DFT results

Compound; Space group; Case; Method; Result
CdHgZnSe3; P1; -; r²SCAN; "lattice constant a 4.212 Å; lattice constant b 6.934 Å; lattice constant c 11.27 Å"
hexagonal Cu5Sc; P6/mmm, no. 191; -; r²SCAN; "lattice constant a 4.842 Å; lattice constant c 4.039 Å"
orthorhombic Nb2Cs5S4Cl9; Immm, no. 71; substitutional vanadium impurity at the Nb site, 1 in 4; HSE06; "lattice constant a 7.392 Å; lattice constant b 10.54 Å; lattice constant c 16.48 Å; mean distance from the doped site to its 9 nearest neighbours 2.503 Å; change in volume per atom -0.561 %"
tetragonal AgSc3Mg2; P4/mmm, no. 123; substitutional Li impurity at the Ag site, 11.1% Li; r²SCAN; "lattice constant a 3.515 Å; lattice constant c 10.74 Å; mean distance from the doped site to its 8 nearest neighbours 3.007 Å; change in volume per atom 0.259 %"
monoclinic SnIn3Pt2Ca2; Cm, no. 8; substitutional Zr impurity at the Ca site (next to 8 In, 3 Pt and 2 Sn), 1 in 8; r²SCAN; "lattice constant a 10.62 Å; lattice constant b 4.420 Å; lattice constant c 7.598 Å; mean distance from the doped site to its 13 nearest neighbours 3.280 Å; change in volume per atom -1.530 %"
trigonal Sn3VS4Te4; P3m1, no. 156; -; rVV10; "lattice constant a 3.816 Å; lattice constant c 25.71 Å"
rhombohedral Mg4SeTe3; R3m, no. 160; substitutional As impurity at the Se site, 1 in 4; r²SCAN; "lattice constant a 4.496 Å; lattice constant c 43.65 Å; mean distance from the doped site to its 4 nearest neighbours 2.677 Å; change in volume per atom 0.334 %"
tetragonal Ta2Se; P4/nmm, no. 129; substitutional Ge impurity at the Ta site (13-fold site), 25% Ge; r²SCAN+D3(BJ); "lattice constant a 3.410 Å; lattice constant c 9.709 Å; mean distance from the doped site to its 13 nearest neighbours 2.961 Å; change in volume per atom 0.693 %"